Simulation summary

Q: What does HSE06@PBE give for cubic ordered BeSe0.75S0.25 (space group No. 215) ((111) in-plane biaxial strain of -2%)?
A: The calculated VBM–CBM gap is 3.3 eV.

Task: estimate the PBEsol result for monoclinic HfWO4 (space group No. 7) ([001] axis strained uniaxially by +3%).
Answer: density of electronic states g(E) within roughly 0.4 eV on either side of the Fermi level 0.354 states/eV per atom

Q: What does PBE0@PBE give for hexagonal Mg2In2O5 (space group No. 194) ((11-20) in-plane biaxial strain of +2%)?
A: The calculated VBM–CBM gap is 3.5 eV.

Task: estimate the MACE-MPA-0 (machine-learned potential) result for rhombohedral CrZr3N4 (space group No. 166).
Answer: G_VRH 115.4 GPa, Young's modulus (Voigt–Reuss–Hill average) 295.9 GPa, elastic stiffness coefficient c11 393.1 GPa, elastic stiffness coefficient c12 155.8 GPa, elastic stiffness coefficient c13 152.5 GPa and elastic stiffness coefficient c33 335.7 GPa